Simulation summary

Q: What does HSE06 give for Ti3Si (Fm-3m)?
A: The DOS within ~0.2 eV of EF is 0.321 states/eV per atom, the spin polarization near EF is -28.30 %, the Voigt–Reuss–Hill shear modulus is 59.70 GPa, the Hill-averaged Young's modulus is 156.8 GPa, the C11 is 185.3 GPa and the C12 is 117.3 GPa.

Q: What does GAM give for RuCo2NiSi2 (P3m1)?
A: The DOS within ~0.2 eV of EF is 0.809 states/eV per atom, the spin polarization near EF is -36.04 % and the largest atomic spin magnetic moment is 0.628 μ_B.

Task: estimate the PBEsol result for Fe6BSi2 (P-62m) (+1.5% biaxial strain in the (0001) plane).
Answer: DOS within ~0.2 eV of EF 0.632 states/eV per atom, spin polarization near EF -36.87 %, largest atomic spin magnetic moment 2.148 μ_B, energy difference ΔE with respect to the unstrained lattice 4.751 meV per atom and half-trace of the in-plane stress tensor (compression negative) 4.865 GPa

Q: What does LDA give for BaCu3O4 (Cmmm) (+2.25% uniaxial strain along [001], other dimensions held)?
A: The DOS within ~0.2 eV of EF is 0.382 states/eV per atom.

Task: estimate the HISS result for Hf3PAs (Cmcm).
Answer: DOS within ~0.2 eV of EF 0.238 states/eV per atom

Q: What does LDA give for Ir4AuSn5 (P4/mmm) (remark: doubtful)?
A: The DOS within ~0.2 eV of EF is 0.610 states/eV per atom.

Task: estimate the BEEF-vdW result for NbRuCo (P6_3/mmc).
Answer: DOS within ~0.2 eV of EF 0.777 states/eV per atom, Voigt–Reuss–Hill shear modulus 99.43 GPa, Hill-averaged Young's modulus 261.8 GPa, C11 411.0 GPa, C12 169.3 GPa and C13 141.6 GPa

Q: What does HSE06 give for AuPd3 (Cmmm)?
A: The DOS within ~0.2 eV of EF is 0.970 states/eV per atom and the average Fermi velocity is 3.636 10⁵ m/s.

Q: What does PBEsol give for RhNiAgTi3 (Amm2)?
A: The DOS within ~0.2 eV of EF is 1.294 states/eV per atom.

Q: What does r²SCAN give for NbVCo6 (P-6m2)?
A: The DOS within ~0.2 eV of EF is 0.786 states/eV per atom.

Task: estimate the r2SCAN-L result for VAg3 (I4/mmm) (remark: not the ground state).
Answer: DOS within ~0.2 eV of EF 0.855 states/eV per atom, average Fermi velocity 2.759 10⁵ m/s, spin polarization near EF 41.42 % and largest atomic spin magnetic moment 2.440 μ_B

Q: What does PBEsol give for Z-phase NbCrN (+0.8% biaxial strain parallel to (100))?
A: The DOS within ~0.2 eV of EF is 0.377 states/eV per atom, the energy difference ΔE with respect to the unstrained lattice is 2.198 meV per atom and the half-trace of the in-plane stress tensor (compression negative) is 4.242 GPa.

Task: estimate the GAM result for CoAg5Al (I4mm).
Answer: DOS within ~0.2 eV of EF 0.625 states/eV per atom, spin polarization near EF -56.60 % and largest atomic spin magnetic moment 1.928 μ_B

Q: What does LDA give for ZrTi2NiSi4 (Pm)?
A: The DOS within ~0.2 eV of EF is 0.570 states/eV per atom.

Task: estimate the PBEsol result for Y8Pd (P-62m) (-2.4% biaxial strain parallel to (0001), zero out-of-plane strain).
Answer: DOS within ~0.2 eV of EF 1.168 states/eV per atom, energy difference ΔE with respect to the unstrained lattice 12.65 meV per atom and half-trace of the in-plane stress tensor (compression negative) -2.976 GPa

Task: estimate the PBEsol result for AuZn5 (Cmmm).
Answer: DOS within ~0.2 eV of EF 0.269 states/eV per atom

Q: What does LDA give for Ni2Ge (P6_3/mmc) (under uniaxial strain of +0.8% in the [11-20] direction)?
A: The DOS within ~0.2 eV of EF is 0.620 states/eV per atom.

Task: estimate the r²SCAN result for LaZn3Al (I4mm) (under uniaxial strain of +0.8% in the [110] direction).
Answer: DOS within ~0.2 eV of EF 0.398 states/eV per atom, energy difference ΔE with respect to the unstrained lattice 0.373 meV per atom and stress along the uniaxial loading direction (positive for tension) 0.783 GPa

Task: estimate the AM05 result for TiTa2Cu (P4mm).
Answer: DOS within ~0.2 eV of EF 0.982 states/eV per atom and average Fermi velocity 3.534 10⁵ m/s

Task: estimate the r²SCAN result for BaIrSn (P4/nmm).
Answer: DOS within ~0.2 eV of EF 0.612 states/eV per atom

Q: What does MS0 give for Co2AlGa2 (P-3m1)?
A: The DOS within ~0.2 eV of EF is 0.769 states/eV per atom.

Task: estimate the rev-vdW-DF2 result for Sn2TaTe6 (C2/m).
Answer: DOS within ~0.2 eV of EF 0.514 states/eV per atom

Q: What does r2SCAN+rVV10+SOC give for La2Au6Al (P-3m1) (under uniaxial strain of -1.6% in the [0001] direction)?
A: The DOS within ~0.2 eV of EF is 0.404 states/eV per atom.

Task: estimate the r²SCAN result for TiCo4Cu (F-43m) (remark: doubtful).
Answer: DOS within ~0.2 eV of EF 0.963 states/eV per atom, spin polarization near EF -52.85 %, Voigt–Reuss–Hill shear modulus 65.62 GPa, Hill-averaged Young's modulus 175.2 GPa, C11 241.2 GPa and C12 145.1 GPa